First-principles data

Formula; Symmetry; Case; Functional; Remark; Substitution energy [eV]
TiN3Cl3; No. 2; I(Cl) (site 2 of 3), 1 in 12; LDA; doubtful: it includes the strain energy of another functional's geometry; 0.97
Ba5V5O14; P-3m1; S substituting for V (site 2 of 3), 1 in 5; mBEEF; doubtful: it includes the strain energy of another functional's geometry; 5.40
Au3Ag12Cu; No. 123; Pd(Ag) (site 1 of 5), 1 in 24; GAM; -; -0.32
Cs2LiBiCl6; No. 225; Zr(Bi), 1 in 4; PBEsol; -; -2.60
Hg2Zn3Se4Te; No. 8; Al(Hg) (site 2 of 2), 1 in 6; vdW-DF2; doubtful: it includes the strain energy of another functional's geometry; -2.32
Na5InO4; No. 59; S(O) (site 1 of 2), 1 in 16; SevenNet-0 (machine-learned potential); -; 1.31
Hf2Zr3Sb3; No. 193; Ti(Hf), 1 in 8; HSE06; -; -0.25
Ti3MnRh2; P4/mmm; Zr substituting for Ti (14-fold site), 1 in 12; PBEsol; -; 0.53
Ti5Ir3; No. 123; Mg(Ti) (site 3 of 3), 1 in 20; HSE06; -; 1.58
monoclinic zirconium dioxide; -; Ni(Zr), 1 in 8; r2SCAN; -; 10.47
ScSnTe; No. 129; Ti(Sc), 1 in 8; r2SCAN; -; 1.28
AlB2-type YB2; P6/mmm; Cl substituting for B, 1 in 16; PBEsol; doubtful; 0.63
Ga8Te5S3; P3m1; N substituting for S (site 2 of 3), 1 in 9; LDA; doubtful: it includes the strain energy of another functional's geometry; 2.33
chalcopyrite zinc silicon arsenide; -; Pb(Zn), 1 in 10; revTPSS; doubtful: it includes the strain energy of another functional's geometry; 2.06
rhombohedral barium bismuthate; -; Sr(Ba), 1 in 6; HSE06; -; 0.19
GaAl2BAs4; No. 160; Sn(Ga), 1 in 4; PET-OMat-S (machine-learned potential); -; 1.22
Ta4SiSe8; No. 216; Bi(Si), 1 in 4; optB88-vdW; doubtful: it includes the strain energy of another functional's geometry; -0.06
Ba2AuAg3Sn4; P-4m2; In substituting for Au, 1 in 4; r2SCAN; -; 0.08
Mg2NbRh4In; No. 123; Ni(Rh), 1 in 16; r2SCAN; -; 1.17
Ba4PdAg3; No. 25; Au(Pd), 1 in 4; TM; doubtful: it includes the strain energy of another functional's geometry; -0.36
Pa3P4; No. 220; As(P), 1 in 16; PBEsol; -; 0.48
Ir2Rh7; No. 162; Ni(Ir), 1 in 6; r2SCAN; -; 0.43
NiCuAl2; No. 225; Au(Cu), 1 in 8; BLYP; doubtful: it includes the strain energy of another functional's geometry; 0.37
Ir5Sn7; No. 107; Ru(Ir) (9-fold site), 1 in 15; PBEsol; -; 0.26